[CCSD(T)//ωB97X-D3(BJ)] gas-phase conversion of In(CH₃)₂(NH₂) to In(CH₃)(NH₂)₂ via protonolysis by NH₃ with release of CH₄ (remark: the same calculation in ωB97M-V missed its lab check on activation energies; its basis overbinds saddles with such heavy atoms, so the barrier is probably too low): enthalpy barrier at 298 K with respect to the free reactants on the singlet potential energy surface = 87.7 kJ mol⁻¹
[PW6B95-D3(BJ)//ωB97X-D3(BJ)] the gas-phase ligand exchange WOF4 + Ga(CH3)3 → WO(CH3)F3 + Ga(CH3)2F (remark: not checked against measurements; a lower saddle may exist): enthalpy barrier at 298 K with respect to the free reactants on the singlet potential energy surface = 6.9 kJ mol⁻¹
[PW6B95-D3(BJ)//ωB97X-D3(BJ)] the gas-phase protolysis NbBr5 + CH3CH(CH3)OH → Nb(CH3CH(CH3)O)Br4 + HBr (remark: the same calculation in ωB97M-V missed its lab check on activation energies): enthalpy barrier at 298 K with respect to the free reactants on the singlet potential energy surface = -7.3 kJ mol⁻¹
[PW6B95-D3(BJ)//ωB97X-D3(BJ)] gas-phase oxidative addition of CH₄ to Pt(CH₃)₂(CO)₂ to form PtH(CH₃)₃(CO)₂ (remark: the same calculation in ωB97M-V missed its lab check on activation energies): enthalpy barrier at 298 K with respect to the free reactants on the singlet potential energy surface = 241.2 kJ mol⁻¹
[CCSD(T)//ωB97X-D3(BJ)] vapor-phase conversion of MoH₃Cl₂ and SiH₄ into MoH₄Cl and SiH₃Cl by exchange of ligands (remark: not checked against measurements; the saddle lies below the separated products; a lower saddle may exist; its basis overbinds saddles with such heavy atoms, so the barrier is probably too low): activation enthalpy at 298 K relative to the separated reactants on the doublet surface = 57.7 kJ mol⁻¹
[PW6B95-D3(BJ)//ωB97X-D3(BJ)] the gas-phase ligand exchange Ir(acac)3 + AlH3 → IrH(acac)2 + AlH2(acac), acac: acetylacetonate (remark: not checked against measurements; part of the path wasn't followed, so the barrier may be higher; a far lower saddle may exist): enthalpy barrier at 298 K with respect to the free reactants on the singlet potential energy surface = -56.8 kJ mol⁻¹
[PBE0-D3(BJ)//ωB97X-D3(BJ)] gas-phase conversion of SiH₂ClNH₂ to SiH₂(NH₂)₂ via protonolysis by NH₃ with release of HCl (remark: the same calculation in ωB97M-V missed its lab check on activation energies; the saddle lies below the separated products): enthalpy barrier at 298 K with respect to the free reactants on the singlet potential energy surface = 27.0 kJ mol⁻¹
[PW6B95-D3(BJ)//ωB97X-D3(BJ)] the gas-phase protolysis AlF3 + PH3 → Al(PH2)F2 + HF (remark: the same calculation in ωB97M-V missed its lab check on activation energies; the saddle lies below the separated products): enthalpy barrier at 298 K with respect to the free reactants on the singlet potential energy surface = 85.1 kJ mol⁻¹